Computed values

orthorhombic Cs3RbSe2 (#69) by HISS+SOC (remark: doubtful: it includes the strain energy of another functional's geometry) => energy difference ΔE with respect to the P-4m2 ordered configuration -0.864 meV/atom
Na2NiCl5 (I4mm) by r2SCAN (remark: doubtful) => hole effective mass (harmonic mean over directions) 3.096 m_0
cubic Rb2HgF6 (#225) by LDA => density of states N(E) averaged over approximately EF ± 0.2 eV 0.847 states/eV per atom
monoclinic Sb2SSeTe (#12) by PET-OMat-S+D3(BJ) (machine-learned potential) (remark: without LO-TO splitting) => highest Γ-point phonon frequency 213 1/cm
tetragonal Sr2Zn3Ga4Pb (#115), -0.8% uniaxial strain along [110] by WC => density of states N(E) averaged over approximately EF ± 0.2 eV 0.334 states/eV per atom
cementite-type Ni3C by OFR2 (remark: doubtful: it includes the strain energy of another functional's geometry) => ΔEf 0.0 eV/atom [measured: Ni3C (R-3c): formation enthalpy = 9.2 kcal/mol (298 K)]
trigonal Mg4S2SeTe (#156) by PBEsol => lowest zone-centre optic mode frequency (negative when imaginary) 34.77 1/cm, one-third of the trace of the high-frequency dielectric tensor 4.775, isotropically averaged refractive index n(λ → ∞) 2.185
orthorhombic NbGeW2Si2 (#38) by PBEsol => density of states N(E) averaged over approximately EF ± 0.2 eV 0.583 states/eV per atom
orthorhombic In2B2NAs3 (#38) by rSCAN (remark: doubtful) => density of states N(E) averaged over approximately EF ± 0.2 eV 0.361 states/eV per atom
monoclinic MgSiO3 (#14) by r2SCAN+D3(BJ) => hole effective mass (harmonic mean over directions) 5.613 m_0
KAlBiH (P3m1) by r2SCAN50 => mean atomic volume 26 Å3/atom
monoclinic Au5Al2 (#15) by r2SCAN => density of states N(E) averaged over approximately EF ± 0.4 eV 0.261 states/eV per atom
monoclinic AgHgInTe3 (#8) by PBEsol => mean atomic volume 34 Å3/atom
triclinic SrCa2In2As4 (#1), P1 order by r2SCAN => electron band mass 0.32 m_0
monoclinic RuIrCu3Al5 (#8) by r2SCAN => mean atomic volume 14 Å3/atom
orthorhombic Ba3GeBr2 (#71) by PET-OMat-S (machine-learned potential) => Hill-averaged shear modulus GH 10.52 GPa, E_VRH 26.55 GPa, Voigt-Reuss-Hill Poisson ratio ν_VRH 0.262, longitudinal acoustic velocity (polycrystalline average) 2.727 km s⁻¹, transverse acoustic velocity vT in polycrystalline form 1.550 km s⁻¹, ΘD (elastic) 149.1 K
monoclinic CsAlS2 (#15), -0.75% uniaxial strain along [010] by PBEsol => electron band mass 0.32 m_0
tetragonal EuNi4Sb2 (#140) by HSE06 (remark: doubtful: it includes the strain energy of another functional's geometry) => relative energy vs. the R-3m polymorph -29.46 meV/atom
rhombohedral ScSiSe3 (#148), +4.5% biaxial strain in the (0001) plane, other dimensions held by HSE06+D3 => calculated energy band gap 2.2 eV
rhombohedral HfSc3Ru6Ni2 (#160) by SOGGA11 => mean atomic volume 16 Å3/atom
orthorhombic Pb3MgS4 (#65) by LDA => strong-absorption edge at α = 10 × 10⁴ cm⁻¹ 1.772 eV, R(589 nm) 44.53 %, real refractive index (589 nm) 4.823, k (589 nm) 0.935, real refractive index (193 nm) 1.220, k (193 nm) 1.491
trigonal Gd2CN2O2 (#164), on the lattice of Nd2CN2O2 by PBEsol+SOC => magnetic moment per atom 2.0 μ_B/atom
orthorhombic C2N2Te3 (#62), +1.2% biaxial strain in the (100) plane by rVV10 (remark: doubtful) => hole effective mass (harmonic mean over directions) 1.416 m_0
monoclinic Cr3FeCo4 (#10) by PET-OMat-S (machine-learned potential) => transverse acoustic velocity vT in polycrystalline form 3.721 km s⁻¹, ΘD (elastic) 558.9 K